First-principles data

r2SCAN+rVV10 gives the band of the antisymmetric C-H stretch of CH3 bonded to Si (4 modes per cell) at the reacting site after the step O-H* + SiMe3Cl → O-SiMe2Cl* + CH4 on amorphous SiO2 with a surface OH density of 4.1 nm⁻² (cell covering 1.5 square nanometres) (remark: such values missed their lab check in r2SCAN+rVV10; one small patch, and a learned potential made the glass; the product may have lower forms) a lowest harmonic frequency in the band of 3104 cm^-1 and a ν̃_harm of the band's highest-wavenumber component of 3120 cm^-1.

r2SCAN+rVV10 predicts that the band of the bend of SiH bonded to three Si (4 modes per cell) at the reacting site before the step Si-H* + HfBr4 → Si-HfBr3* + HBr on Si(100)-(2×1):H with one H bonded to each Si of every dimer (cell covering 1.2 square nanometres) has a lowest harmonic frequency in the band of 613 cm^-1 and a ν̃_harm of the band's highest-wavenumber component of 621 cm^-1.